DFT results

compound; case; functional; remark; relative contribution of the named vibration to the band [%]
α-cristobalite SiO2(101) slab bearing 4.9 single silanols (≡Si-OH) per square nanometer of surface; "band of the skeletal bend at CH bonded to two C and Ir (mixed with the skeletal bend at Ir bonded to four C and two O; the higher in wavenumber of 2 such; one mode per cell) at the reacting site after the step O-H* + Ir(EtCp)(cod) → O-Ir(cod)* + EtCpH (cod = 1,5-cyclooctadiene), cell covering 1.6 square nanometres"; r2SCAN+rVV10; the product may have lower forms; 53